Computed values

amorphous In-Ga-Zn oxide (In:Ga:Zn = 1:3:6), In atom (neighbours O at 2.06, 2.09, 2.14, 2.16 and 2.33 Å; nearest metal In at 3.23 Å; 7.03 Å from the defect) at an O vacancy holding one H (charge 0; as H on metal; the missing O was bonded to 2 Ga and 1 Zn; nearest metals Ga at 1.7 Å, Zn at 2.0 Å, Ga at 2.3 Å, Zn at 3.2 Å and Ga at 3.3 Å) / LAK on r2SCAN geometries (remark: a learned potential made the glass; this form is never the stable one in HSE06) / net s spin on the atom (in its PAW sphere) 0.002 electrons / net p spin on the atom (in its PAW sphere) 0.002 electrons / net d spin on the atom (in its PAW sphere) 0.001 electrons
amorphous Ga-Zn-O with Ga:Zn = 2:1, Ga atom (neighbours O at 1.84, 1.85, 1.86, 1.99 and 2.16 Å; nearest metal Zn at 2.98 Å; 4.64 Å from the defect) at an O vacancy (charge +1; the missing O was bonded to 3 Ga; nearest metals Ga at 1.6 Å, Ga at 2.1 Å, Ga at 2.2 Å, Ga at 3.1 Å and Zn at 3.3 Å) / LAK on r2SCAN geometries (remark: a learned potential made the glass; this form is never the stable one in HSE06) / net s spin on the atom (in its PAW sphere) 0.002 electrons / net p spin on the atom (in its PAW sphere) 0.002 electrons / net d spin on the atom (in its PAW sphere) 0.001 electrons
a-InGaZnO (In:Ga:Zn = 1:2:1), O atom (neighbours Ga at 1.92 Å (which has 4 O), In at 2.23 Å (4 O), In at 2.23 Å (6 O); 3.18 Å from the defect) at an O vacancy with one H 3.8 Å away (charge 0; as H on metal; the missing O was bonded to 1 In and 2 Ga; the metals nearest to the vacant site are In at 1.5 Å, Ga at 1.8 Å, Zn at 2.3 Å, Ga at 2.8 Å and Zn at 3.7 Å) / r2SCAN (remark: a learned potential made the glass; this form is never the stable one in HSE06) / net s spin on the atom (in its PAW sphere) 0.004 electrons / net p spin on the atom (in its PAW sphere) 0.086 electrons
amorphous In-Ga-O with In:Ga = 1:5, In atom (neighbours O at 2.05, 2.07, 2.10, 2.16 and 2.18 Å; nearest metal Ga at 2.99 Å; 4.82 Å from the defect) at an O vacancy (charge +1; the missing O was bonded to 3 Ga; nearest metals Ga at 1.9 Å, Ga at 2.0 Å, Ga at 2.4 Å, Ga at 2.9 Å and In at 3.7 Å) / LAK on r2SCAN geometries (remark: a learned potential made the glass; this form is never the stable one in HSE06) / net s spin on the atom (in its PAW sphere) 0.002 electrons / net p spin on the atom (in its PAW sphere) 0.002 electrons / net d spin on the atom (in its PAW sphere) 0.001 electrons
a-InGaZnO (In:Ga:Zn = 4:1:1), Ga atom (neighbours O at 1.83, 1.90 and 1.94 Å; nearest metal In at 2.66 Å; 3.15 Å from the defect) with the most spin in its sphere at an O vacancy holding one H (charge 0; as H on metal; the missing O was bonded to 3 In; nearest metals In at 1.9 Å, In at 2.3 Å, In at 2.8 Å, In at 3.1 Å and Ga at 3.1 Å) / LAK on r2SCAN geometries (remark: a learned potential made the glass; the structure isn't a minimum in HSE06; this form is never the stable one in HSE06) / net s spin on the atom (in its PAW sphere) 0.056 electrons / net p spin on the atom (in its PAW sphere) 0.074 electrons / net d spin on the atom (in its PAW sphere) 0.024 electrons
reduced-density amorphous InGaZnO4 (ρ = 5.24 g cm⁻³), H atom (neighbours Ga at 1.72 Å (which has 4 O), Zn at 1.74 Å (3 O); nearest O at 2.48 and 2.61 Å) at an O vacancy holding one H (charge 0; as H on metal; the missing O was bonded to 2 Ga and 1 Zn; nearest metals Ga at 1.7 Å, Zn at 2.0 Å, Ga at 2.3 Å, Zn at 3.0 Å and Zn at 3.4 Å) / LAK on r2SCAN geometries (remark: a learned potential made the glass; it may ionize in a larger cell; this form is never the stable one in HSE06) / net s spin on the atom (in its PAW sphere) 0.002 electrons
a-InGaZnO (In:Ga:Zn = 1:1:4), Zn atom (neighbours O at 2.05, 2.09, 2.09 and 2.21 Å; H at 1.89 Å; nearest metal Ga at 2.90 Å; 1.7 Å from the defect) at an O vacancy holding one H (charge 0; as H on metal; the missing O was bonded to 1 Ga and 2 Zn; nearest metals Zn at 1.7 Å, Ga at 1.8 Å, Zn at 2.1 Å, Zn at 3.1 Å and Zn at 3.2 Å) / HSE06 on r2SCAN geometries (remark: a learned potential made the glass; it may ionize in a larger cell; this form is never the stable one in HSE06) / net s spin on the atom (in its PAW sphere) 0.007 electrons / net p spin on the atom (in its PAW sphere) 0.013 electrons / net d spin on the atom (in its PAW sphere) 0.016 electrons
a-InGaZnO (In:Ga:Zn = 1:4:1), H atom (neighbours Ga at 1.57 Å (which has 3 O); nearest O at 2.39 and 2.70 Å) at an O vacancy holding one H (charge 0; as H on metal; the missing O was bonded to 3 Ga; nearest metals Ga at 1.8 Å, Ga at 2.1 Å, Ga at 2.3 Å, Zn at 2.8 Å and Ga at 3.1 Å) / HSE06 on r2SCAN geometries (remark: a learned potential made the glass; this form is never the stable one in HSE06) / net s spin on the atom (in its PAW sphere) 0.001 electrons
a-InGaZnO (In:Ga:Zn = 3:1:1), H atom (neighbours Zn at 1.62 Å (which has 3 O), In at 2.00 Å (5 O); nearest O at 2.62 and 2.86 Å) at an O vacancy holding one H (charge 0; as H on metal; the missing O was bonded to 2 In and 2 Zn; nearest metals Zn at 1.8 Å, In at 2.1 Å, Zn at 2.5 Å, In at 2.5 Å and Zn at 3.7 Å) / LAK on r2SCAN geometries (remark: a learned potential made the glass; it may ionize in a larger cell; this form is never the stable one in HSE06) / net s spin on the atom (in its PAW sphere) 0.006 electrons
amorphous Ga-Zn-O with Ga:Zn = 5:1, O atom (neighbours Ga at 1.82 Å (which has 4 O), Zn at 1.90 Å (4 O), Zn at 1.92 Å (4 O); 2.69 Å from the defect) at an O vacancy holding two H (charge +1; as two H on metals; the missing O was bonded to 2 Ga and 1 Zn; nearest metals Ga at 1.8 Å, Ga at 2.2 Å, Zn at 2.3 Å, Ga at 2.9 Å and Ga at 3.2 Å) / LAK on r2SCAN geometries (remark: a learned potential made the glass; the structure isn't a minimum in HSE06; this form is never the stable one in HSE06) / net s spin on the atom (in its PAW sphere) 0.003 electrons / net p spin on the atom (in its PAW sphere) 0.057 electrons
amorphous In-Zn-O with In:Zn = 1:5, O atom (neighbours Zn at 1.89 Å (which has 3 O), Zn at 1.97 Å (4 O), Zn at 2.01 Å (4 O), In at 2.23 Å (4 O); 3.37 Å from the defect) at an O vacancy holding one H (charge 0; as H on metal; the missing O was bonded to 3 In; nearest metals In at 2.1 Å, In at 2.2 Å, In at 2.8 Å, In at 3.5 Å and Zn at 3.6 Å) / HSE06 on r2SCAN geometries (remark: a learned potential made the glass; it may ionize in a larger cell; this form is never the stable one in HSE06) / net s spin on the atom (in its PAW sphere) 0.009 electrons / net p spin on the atom (in its PAW sphere) 0.056 electrons
a-InGaZnO (In:Ga:Zn = 2:3:1), Zn atom (neighbours O at 1.94, 1.96 and 2.02 Å; H at 1.69 Å; nearest metal Ga at 3.08 Å; 1.69 Å from the defect) at an O vacancy holding one H (charge 0; as H on metal; the missing O was bonded to 1 In, 1 Ga and 1 Zn; nearest metals Ga at 1.9 Å, Zn at 2.0 Å, In at 2.1 Å, In at 3.2 Å and In at 3.2 Å) / LAK on r2SCAN geometries (remark: a learned potential made the glass; it may ionize in a larger cell; this form is never the stable one in HSE06) / net s spin on the atom (in its PAW sphere) 0.011 electrons / net p spin on the atom (in its PAW sphere) 0.010 electrons / net d spin on the atom (in its PAW sphere) 0.003 electrons
amorphous In-Ga-O with In:Ga = 1:1, Ga atom (neighbours O at 1.85, 1.85, 1.93 and 1.96 Å; nearest metal In at 3.05 Å; 1.97 Å from the defect) at an O vacancy with one H 3.2 Å away (charge 0; as H on metal; the missing O was bonded to 1 In and 2 Ga; the metals nearest to the vacant site are In at 1.6 Å, Ga at 2.0 Å, Ga at 2.7 Å, Ga at 3.5 Å and In at 3.7 Å) / HSE06 on r2SCAN geometries (remark: a learned potential made the glass; this form is never the stable one in HSE06) / net s spin on the atom (in its PAW sphere) 0.007 electrons / net p spin on the atom (in its PAW sphere) 0.021 electrons / net d spin on the atom (in its PAW sphere) 0.012 electrons
amorphous Ga2O3, Ga atom (neighbours O at 1.84, 1.84 and 1.86 Å; H at 1.56 Å; nearest metal Ga at 3.04 Å; 1.56 Å from the defect) at an O vacancy holding one H (charge 0; as H on metal; the missing O was bonded to 4 Ga; nearest metals Ga at 1.7 Å, Ga at 2.2 Å, Ga at 2.2 Å, Ga at 2.3 Å and Ga at 3.4 Å) / LAK on r2SCAN geometries (remark: a learned potential made the glass; this form is never the stable one in HSE06) / net s spin on the atom (in its PAW sphere) 0.008 electrons / net p spin on the atom (in its PAW sphere) 0.010 electrons / net d spin on the atom (in its PAW sphere) 0.003 electrons
a-InGaZnO (In:Ga:Zn = 2:1:1), O atom (neighbours Ga at 1.91 Å (which has 4 O), In at 2.21 Å (5 O), In at 2.22 Å (6 O), In at 2.29 Å (6 O); 3.23 Å from the defect) at an O vacancy holding one H (charge 0; as H on metal; the missing O was bonded to 2 In and 1 Ga; nearest metals In at 1.7 Å, Ga at 2.0 Å, In at 2.2 Å, Zn at 3.8 Å and In at 3.9 Å) / r2SCAN (remark: a learned potential made the glass; it may ionize in a larger cell; this form is never the stable one in HSE06) / net s spin on the atom (in its PAW sphere) 0.008 electrons / net p spin on the atom (in its PAW sphere) 0.066 electrons
amorphous In-Zn oxide (In:Zn = 1:2), O atom (neighbours Zn at 2.05 Å (which has 5 O), In at 2.18 Å (5 O), In at 2.25 Å (6 O), In at 2.31 Å (5 O); 3.13 Å from the defect) at an O vacancy with one H 2.0 Å away (charge 0; as H on metal; the missing O was bonded to 2 In and 2 Zn; the metals nearest to the vacant site are Zn at 1.9 Å, In at 2.0 Å, In at 2.2 Å, Zn at 3.0 Å and Zn at 3.3 Å) / HSE06 on r2SCAN geometries (remark: a learned potential made the glass; it may ionize in a larger cell; this form is never the stable one in HSE06) / net s spin on the atom (in its PAW sphere) 0.005 electrons / net p spin on the atom (in its PAW sphere) 0.040 electrons